First-principles data

## second TS in the H3O⁺-mediated acidic hydrolysis of the Al-P linkage of Al(OH)2(H2O)-PH2, an AlP cluster, in water, 3 further explicit waters, etchant at 1 mol/L, hydrolysis; at this point: Al-P breaks
B3LYP-D4/C-PCM results
Al–P distance to the leaving group: 2.950 Å
imaginary frequency (absolute value): 72 cm⁻¹